Crystal & Space group & Case & Functional & Principal ¹³C hyperfine value (smallest in size) [MHz] & Principal ¹³C hyperfine value (middle in size) [MHz] & Principal ¹³C hyperfine value (largest in size) [MHz] & Core-polarization part of the isotropic ¹³C hyperfine coupling [MHz] \\
\hline
4H-SiC & P63mc & Ag on Si's site, 4H polytype, charge 0, spin 3/2, on the hexagonal site of Si, about C3v symmetry, nucleus: C with 4 Si at 1.88 Å, 4.77 Å from the atom with the most spin, mean of 6 alike & HSE06 & 3.08 & 3.15 & 6.72 & -1.15 \\
cubic C (carbon) & Fd$\bar{3}$m & Au$_\text{C}$ defect, charge -1, spin 1, about C3v symmetry, nucleus: C with 3 C at 1.47 to 1.50 Å and 1 Au at 1.91 Å, 1.91 Å from the atom with the most spin, mean of 3 alike & HSE06 & 4.04 & 5.74 & 62.7 & -24.1 \\